monoclinic B4 Mo2 Ta1 V1 [Pm] was studied in DFT (r2SCAN), where its shear modulus G equals 216 GPa and its elastic modulus equals 524 GPa.

trigonal Co2 Ga1 Ge1 Sb1 [P3m1] was studied in DFT (r2SCAN), where its E_f equals 0.07 eV/atom.

hexagonal Al6 Sc1 Zr7 [P-6m2] was studied in DFT (r2SCAN), where its calculated bandgap equals 0.00 eV.

Hf4Si5Se [Cmcm] was studied in DFT (r2SCAN), where its shear modulus G equals 94 GPa and its elastic modulus equals 228 GPa.

tetragonal Ge1 Hf1 Zr2 [P42/n] was studied in DFT (PBEsol), where its bulk modulus equals 123 GPa.

HfOTe [P4/nmm] was studied in DFT (r2SCAN), where its mean atomic volume equals 20.3 Å³/atom.

Within a search for hops corrected in HSE06 (with a learned potential, which alone relaxed some or all structures), MgZn3O4 [P-43m] (ion: Cu, by: interstitial, directions: 1) is found to have a copper interstitial migration energy along the most favorable pathway (HSE06) of 1.07 eV.

Within r2SCAN+D4, GaSi7Te2 [Cmc21] is found to have a density ρ of 3.60 g cm⁻³.

Within a learned potential, on slabs that it relaxed and DFT didn't, LaNb3O6 [P63/mcm] is found to have a Wulff-averaged surface energy from slabs optimized by a machine learning interatomic potential without DFT relaxation of 1.99 J m⁻², a fractional contribution of the dominant facet family to the Wulff surface area, using MLFF-relaxed rather than DFT-relaxed slabs of 23 %, a Wulff shape flatness (MLIP-relaxed slabs, no DFT relaxation) of 1.06, an elongation of the Wulff construction from slabs optimized with a machine learning interatomic potential but not with DFT of 1 and a Wulff shape sphericity (MLIP-relaxed slabs, no DFT relaxation) of 0.96.

Within DFT (r2SCAN), tetragonal Al3 Fe4 [I4/mmm] is found to have a maximum magnetic moment on an individual atom of 2.69 μB, a J_s of 0.00 T, a spin polarization ratio at the Fermi energy (absolute value) of 0.00 % and an energy by which FM order is favored over the best competing order of -14 meV per magnetic atom.

rhombohedral ordered Cd0.8Zn0.2S [R3m] was studied in DFT (r2SCAN), where its electron effective mass for density of states calculations equals 0.17 m₀, its m*_DOS,h equals 1.88 m₀, its minimum CB to CB+1 separation ΔE_min around the CBM equals 0.99 eV, its lightest principal electron mass equals 0.17 m₀, its largest principal value of the conduction-band effective mass tensor equals 0.17 m₀ and its energy of the lowest opposite-spin conduction state above the conduction band minimum equals 0.00 eV.

monoclinic H1 Li14 Mn1 O8 [Cm] was studied in DFT (r2SCAN), where its net magnetization equals 0.00 μB per atom.

The (102) surface of AcTe3 [P21/m] was studied in r2SCAN+rVV10, where its vacuum work function equals 5.50 eV.

monoclinic Ag7 As1 C32 N24 [Cm] (spin polarization neglected) was studied in r2SCAN+D4, where its density ρ equals 2.65 g cm⁻³.

monoclinic Cu2 K1 Pa1 Se4 [C2/m] was studied in DFT (r2SCAN), where its calculated bandgap equals 0.69 eV.

Within DFT (r2SCAN), Mn5FeCr6N12 [Cmmm] is found to have a mean atomic volume of 9.0 Å³/atom.

rhombohedral O9 Te4 [R-3] was studied in hybrid DFT (HSE06), where its calculated lowest direct bandgap equals 3.80 eV and its calculated band gap with SOC equals 3.60 eV.

A (101) slab of monoclinic Bi1 Ca1 Mo1 Na1 O6 [P21] was studied in DFT (r2SCAN), where its surface energy γ equals 0.55 J m⁻².

Within DFT (r2SCAN), tetragonal Ag1 Al1 Au1 In1 Th1 [P4/nmm] is found to have a calculated bandgap of 0.00 eV.

tetragonal Mg1 Ni2 O4 [I41/amd] was studied in r2SCAN+U, where its calculated lowest direct bandgap equals 0.65 eV.

Within r2SCAN+rVV10, monoclinic Bi15 O24 Y1 [Pm] is found to have a net magnetization of 0.00 μB per atom.

rhombohedral ordered Mg2.8125Cd0.1875N2 [R3] was studied in r2SCANh, where its mean atomic volume equals 12.4 Å³/atom.

tetragonal Ba1 Mg16 Te32 Zn15 [I-42m] was studied in HSEsol, where its mean atomic volume equals 31.2 Å³/atom.

Within DFT (r2SCAN), tetragonal Al2 Ca1 Na2 O12 P2 Si1 [I41/acd] is found to have a net magnetization of 0.00 μB per atom.